Computed values

We ran r²SCAN+rVV10 on tetragonal (P42/nmc) ZrO2 with Ti on 12.5% of the cation sites (clamped to the polar phase's (111) plane at +2% biaxial strain, in its own lowest orientation, one quasi-random Zr28Ti4O64 cell) (remark: the tetragonal cell is distorted, and is tetragonal only on average) and found that its mean Bader charge of Ti is 2.35 e, its mean Bader charge of Zr is 2.69 e and its mean Bader charge of O is -1.32 e.